DFT (r2SCAN) gives titanium monoantimonide (TiSb) [No. 198] (on the lattice of ZrSb) an isotropic Poisson ratio (VRH) of 0.252, a longitudinal sound speed in the polycrystalline material of 3.852 km/s, a transverse wave speed c_T in a polycrystalline solid of 2.217 km/s and an elastic-constant Debye temperature T_D of 258.4 K.
DFT (PBEsol) gives Li3ErBi2 [No. 164] a net spin moment of 0.4 μB/atom.
DFT (r2SCAN) predicts that ordered Pd4Se0.5S0.5 [No. 81] (-0.8% uniaxial strain along [100]) has an average DOS within approximately ±0.2 eV of the Fermi level of 0.479 states/eV per atom, a strain energy of 0.385 meV per atom and a σ (uniaxial, tension positive) of -1.003 GPa.
DFT (PBEsol) predicts that GaPdMn2N [P4/mmm] (on the lattice of FePdMn2N) has a spin polarization P close to the Fermi level of -25.64 %, a largest on-site spin moment of 2.851 μB, a magnetocrystalline anisotropy energy E_MCA (positive favors an easy axis) of 0.060 meV per atom, a magnetocrystalline anisotropy energy per unit volume (positive values favor an easy axis) of 0.867 MJ/m³ and an orbital moment m_orb of the most strongly magnetic element of 0.013 μB.
hybrid DFT (HSE06) predicts that Ni4Pt5Cu [No. 123] has a net spin moment of 0.6 μB/atom.
SevenNet-0 (machine-learned potential) gives Hf4C2AsSe [P-6m2] (-1.5% biaxial strain in the (0001) plane) an average volume per atom of 16 Å^3/atom.
DFT (PBEsol) predicts that Fe2Au6Ag [C2/m] has a net spin moment of 0.7 μB/atom.
rVV10 predicts that C18H10Cl2N2O4 [P21/c] (at 1.5 GPa) (remark: without LO-TO splitting) has an ω_max(Γ) of 3181 cm-1.